Compound  Space group  Method  Result
LaRhF$_{6}$  Fm$\bar{3}$m  r²SCAN  volume 20 Å³ per atom
Na$_{2}$SnO$_{3}$  C2/m  r²SCAN  mean electron mass 0.36 electron masses
CuMn$_{2}$Se$_{4}$  Fd$\bar{3}$m  r²SCAN  bulk modulus 72 GPa
NASICON-type Ti$_{4}$Sn(PO$_{4}$)$_{6}$  -  r²SCAN  nearest neighbours (P–O) 1.53 Å; nearest neighbours (Ti–O) 1.87 Å; nearest neighbours (Sn–O) 2.53 Å
La$_{3}$Zn$_{2}$Al$_{3}$  Cmcm  r²SCAN  states at the Fermi level 0.35 per eV per atom
CsLiCdBr4  P21/m  r2SCAN with spin–orbit coupling  valence spin splitting 0.00 meV; valence spin splitting coefficient α 0.00 eV Å; conduction spin splitting 0.00 meV; conduction spin splitting coefficient α 0.00 eV Å
Hf3RhPd2Ga3  P-6  r²SCAN  mean Bader basin volume (Hf) 13.8 Å³; mean Bader basin volume (Rh) 21.4 Å³; mean Bader basin volume (Pd) 20.4 Å³; mean Bader basin volume (Ga) 16.1 Å³
Ca$_{3}$Rh$_{2}$Bi$_{3}$  Cmcm  r2SCAN+rVV10  states at the Fermi level 0.46 per eV per atom
K$_{2}$Li$_{3}$FeO$_{4}$  P2$_{1}$/c  r2SCAN+U  gap slope with pressure -8.8 meV/GPa; calculated gap slope with log volume 0.55 eV; calculated least direct gap slope with log volume 0.55 eV; log moment slope with log volume 0.02; hydrostatic bulk modulus 62.4 GPa
Cs$_{2}$Hg$_{2}$GeBr$_{4}$  I4/mmm  r2SCAN+rVV10  energy above hull 33 meV/atom; cohesive energy 2.56 eV/atom; density 5.93 g/cm³; formation energy with spin-orbit coupling -1.101 eV/atom
Fe$_{3}$GaGe$_{2}$  P6/mmm  r²SCAN  absorption of a small sphere in water (400 to 700 nm) 13 μm²/μm³; absorption of a small sphere in water (700 to 1350 nm) 4.2 μm²/μm³
C$_{7}$H$_{16}$ClN$_{3}$SSn  P$\bar{1}$  r2SCAN+rVV10  electrons per atom (filled shells, Cl 3p) 5.6; band centre from the valence band top (filled shells, Cl 3p) -1.88 eV
YZn$_{4}$Ga$_{3}$  P4/mmm  r²SCAN  mean Bader charge (Y) 1.67 e; mean Bader charge (Zn) -0.02 e; mean Bader charge (Ga) -0.54 e
Ge$_{2}$BrF$_{4}$  C2  r2SCAN+rVV10 shifted to the HSE06 gap  refractive index at long wavelengths 1.78; electronic permittivity 3.16; refractive index at 589 nm 1.82; birefringence at long wavelengths 0.046; birefringence at 589 nm 0.054; Abbe number 26
C$_{9}$H$_{8}$Cl$_{3}$NO$_{2}$  P$\bar{1}$  r2SCAN+rVV10  bulk over shear modulus 2.21; longitudinal sound speed 3.44 km/s; transverse sound speed 1.83 km/s; mean sound speed 2.04 km/s; Debye temperature 273 K; minimum lattice thermal conductivity 0.79 W/(m K)
Y$_{3}$Al$_{4}$  Cmcm  r²SCAN  width of hyperbolic range 0.00 eV; mean interband ε2 from 800 to 2500 nm 38
B2 ErCd  -  r²SCAN  states at the Fermi level per eV per atom of its element (Er 5d) 1.16; states at the Fermi level per eV per atom of its element (Cd 4d) 0.022
Cs$_{2}$VIBr$_{5}$  I4mm  r2SCAN+U+rVV10  field gradient Vzz (Cs) -2.41 ×10²¹ V/m²; field gradient's asymmetry (Cs) 0.25; quadrupole coupling size (Cs) 0.200 MHz; highest NQR line (Cs) 0.042 MHz; field gradient Vzz (V) 8.50 ×10²¹ V/m²; field gradient's asymmetry (V) 0.07
Sr$_{3}$Pd$_{2}$Ag$_{2}$Ge$_{4}$  Immm  r²SCAN  reflectance (450 nm) 43 %; reflectance (550 nm) 49 %; reflectance (633 nm) 45 %; reflectance (650 nm) 46 %
Fr2NbOCl5  I4mm  HSE  calculated least direct gap 3.43 eV; calculated band gap with spin-orbit coupling 3.27 eV; calculated least direct gap with spin-orbit coupling 3.35 eV
Sc$_{2}$ZnSn$_{2}$  P4/mbm  r²SCAN  states at the Fermi level 0.37 per eV per atom
Tl$_{2}$TcCl$_{6}$  P$\bar{3}$m1  HSE  calculated least direct gap 3.02 eV
C$_{15}$H$_{13}$N$_{3}$O$_{2}$  P$\bar{1}$  HSE  calculated least direct gap 3.99 eV; calculated band gap with spin-orbit coupling 4.00 eV
Zr$_{4}$Ag$_{3}$  I4/mmm  r²SCAN  states at the Fermi level 0.49 per eV per atom